Calculated properties

Formula	Case	Method	Remark	Result
OH-terminated α-cristobalite SiO₂(101) with 4.9 OH nm⁻² as single silanols	reaction In-O-H* + GaMe3 → In-O-GaMe2* + CH4 (next cycle's ligand exchange; following O-H* + InMe3 → O-InMe2* + CH4 and then O-InMe2* + H2O → O-InMe(OH)* + CH4 and then O-InMe(OH)* + H2O → O-In(OH)2* + CH4; the grafted In is bonded to one O and one OH of the surface), cell area 1.63 nm²	rev-vdW-DF2//r2SCAN+rVV10	r2SCAN+rVV10 missed its lab check on barriers; a barrierless path may exist; a higher saddle may lie on the way; the saddle covers only a later part of the step; the starting surface has a lower form	activation barrier (from the start of the path) 1.64 eV; transition-state energy (relative to the separated reactants) -0.23 eV
fluorinated α-Al2O3(0001), with 10.2 F per nm²	ligand transfer F* + GaCl3 → Cl* + GaFCl2, which hands Cl to a top Al atom (originally bonded to 2 O and 2 F), 1.37 nm² cell	RPBE//r2SCAN+rVV10	r2SCAN+rVV10 missed its lab check on barriers; a higher saddle may lie on the way; the starting site has a lower form	activation barrier (from the adsorbed state) 0.76 eV; transition-state energy (relative to the separated reactants) 0.62 eV; reverse barrier (from the adsorbed products) 0.17 eV
otherwise clean Si(001)-(2×1) with all first-layer atoms being Ge	reaction AsH2* → AsH* + H* (decomposition of an adsorbed fragment; the group's H moves to a surface Ge atom that is two bonds from its site, and its As atom bonds to a surface Ge atom that is two bonds from its site) at the two atoms of one dimer (Ge-AsH2 and Ge-H), 2.36 nm² supercell	RPBE//r2SCAN+rVV10	r2SCAN+rVV10 missed its lab check on barriers; a bare dimer is flat rather than buckled in some state; a spin crossing wasn't calculated; a state with two lone dangling bonds may have a lower, spin-polarized form; its electronic state is in doubt	activation barrier 1.02 eV; reverse barrier 0.65 eV
hydroxylated monoclinic ZrO₂(001) slab with 7.5 bridging OH per square nanometre	etch step *Zr + *OH + HF(g) + NH3(g) → *Zr-F + H2O(g) + NH3(g) (HF turning OH into H2O, with NH3 as the proton's relay), cell area 1.07 nm²	r2SCAN+rVV10	not checked against measurements; a higher saddle may lie on the way; a lower path may exist; the saddle covers only a later part of the step	activation barrier (from the start of the path) 0.41 eV; transition-state energy (relative to the separated reactants) -1.63 eV
otherwise adsorbate-free GaAs(110) surface	reaction Ga(C2H5)2* → GaC2H5* + H* + C2H4(g) (β-hydride elimination; the group's β H atom goes to a surface Ga atom that is three or more bonds from its site) at two bonded surface atoms (Ga-H and As-Ga(C2H5)2), 1.35 nm² supercell	RPBE//r2SCAN+rVV10	not checked against measurements	activation barrier 1.39 eV; reverse barrier (from the adsorbed products) 0.62 eV; overall barrier (largest rise from any state to a later one, desorption included) 1.39 eV
β-Si₃N₄(0001) surface with 6.0 NH₂/nm² and 6.0 NH/nm²	reaction N-H* + GeMe4 → N-GeMe3* + CH4 (first ligand exchange), cell area 1.50 nm²	HSE06-D3(BJ)//r2SCAN+rVV10 with a CCSD(T) cluster correction	r2SCAN+rVV10 missed its lab check on barriers	activation barrier (from the adsorbed state) 2.63 eV; transition-state energy (relative to the separated reactants) 2.15 eV; reverse barrier (from the adsorbed products) 3.03 eV; overall barrier (largest rise from any state to a later one, desorption included) 2.63 eV
H-covered InN(000-1)	reaction SiH4(g) + H* → SiH3* + H2(g) (exchange with a surface group; the molecule's H atom bonds to the surface group's H atom, and the rest of the molecule stays on the surface) at a surface N atom, H on three top atoms in four, 1.30 nm² cell	rev-vdW-DF2//r2SCAN+rVV10	not checked against measurements	activation barrier (from the adsorbed state) 0.68 eV; transition-state energy (relative to the separated reactants) 0.27 eV; reverse barrier (from the adsorbed products) 0.71 eV; overall barrier (largest rise from any state to a later one, desorption included) 0.68 eV
otherwise H-passivated Ge(001)-2×1 surface	reaction Si2H6(g) → SiH3* + SiH3* (dissociative adsorption; SiH3 goes to the Ge atom and SiH3 to the Sn atom) at neighbouring atoms of two dimers in one row (bare Ge and bare Sn), 2.56 nm² supercell	HSE06-D3(BJ)//r2SCAN+rVV10	r2SCAN+rVV10 missed its lab check on barriers; a lower path may exist	activation barrier (from the adsorbed state) 0.63 eV; transition-state energy (relative to the separated reactants) -0.03 eV; reverse barrier 2.18 eV; overall barrier (largest rise from any state to a later one) 0.63 eV
Si(100)-(2×1), with one H on each dimer atom	reaction Si-H* + BEt3 → Si-BEt2* + C2H6 (ligand exchange on a hydrogen-ended surface), 1.18 nm² cell	r2SCAN+rVV10	not checked against measurements	activation barrier (from the adsorbed state) 0.91 eV; transition-state energy (relative to the separated reactants) 0.45 eV; reverse barrier (from the adsorbed products) 0.92 eV; overall barrier (largest rise from any state to a later one, desorption included) 0.91 eV
six-coordinate site of α-AlF₃(011̄2)	ligand transfer F* + SiCl(CH3)3 → Cl* + SiF(CH3)3, which hands Cl to a top Al atom (originally bonded to 6 F), 1.92 nm² supercell	HSE06-D3(BJ)//r2SCAN+rVV10	r2SCAN+rVV10 missed its lab check on barriers; a higher saddle may lie on the way; a lower path may exist; the barrier may be largely the molecule's release from another site	activation barrier (from the adsorbed state) 2.08 eV; transition-state energy (relative to the separated reactants) 0.99 eV; reverse barrier (from the adsorbed products) 1.60 eV
monoclinic HfO₂(001) bearing 7.6 bridging OH per nm² (hydroxylated)	reaction O-H* + (O)2Zr(NMe2)2* → (O)3Zr(NMe2)* + HNMe2 (later ligand exchange; following O-H* + Zr(NMe2)4 → O-Zr(NMe2)3* + HNMe2 and then O-H* + O-Zr(NMe2)3* → (O)2Zr(NMe2)2* + HNMe2; the grafted Zr is bonded to three O of the surface), cell area 1.06 nm²	rev-vdW-DF2//r2SCAN+rVV10	r2SCAN+rVV10 missed its lab check on barriers; may be largely strain	activation barrier 0.64 eV; reverse barrier (from the adsorbed products) 1.14 eV; overall barrier (largest rise from any state to a later one, desorption included) 1.08 eV
Ge(110), with one H on each top Ge atom	etch step (*Ge)(*GeH)2GeH + NF2(g) → (*Ge)(*GeH)2Ge• + NHF2(g) (NF2• taking H), 1.36 nm² cell	r2SCAN+rVV10	this method missed its lab check on barriers; semilocal DFT tends to lower or remove radicals' barriers	activation barrier (from the adsorbed state) 0.23 eV; transition-state energy (relative to the separated reactants) 0.09 eV; reverse barrier (from the adsorbed products) 0.42 eV; overall barrier (largest rise from any state to a later one, desorption included) 0.25 eV
hydroxylated bixbyite Y2O3(111), with 3.1 bridging OH per nm²	reaction O-H* + Ti(NMe2)4 → O-Ti(NMe2)3* + HNMe2 (first ligand exchange), 1.94 nm² cell	HSE06-D3(BJ)//r2SCAN+rVV10	r2SCAN+rVV10 missed its lab check on barriers; a higher saddle may lie on the way; other bonds change too	activation barrier (from the adsorbed state) 1.19 eV; overall barrier (largest rise from any state to a later one, desorption included) 1.19 eV
InGaZnO₄ in the amorphous state	reaction Zn-O + NH3 → Zn-NH2 + H-O of one molecule with one Zn-O bond, at one 1.95 Å bond picked for a low transition state and for a low product, with the attacked Zn bonded to 4 O, and the leaving O to 2 Zn, 1 Ga and 1 In at angles of 90°, 104° and 157° to the bond	rev-vdW-DF2 on r2SCAN+rVV10 geometries	barely checked against measurements; a learned potential made the glass; other bonds change too; probably about 0.2 eV too low, to judge by coupled cluster on molecules; the search is unsure in glasses with a metal; includes the molecule's move from another atom, where it may react more easily; the attacked bond doesn't fully break; a higher saddle may lie on the way	activation barrier (from the molecule's lowest state beside the bond) 0.80 eV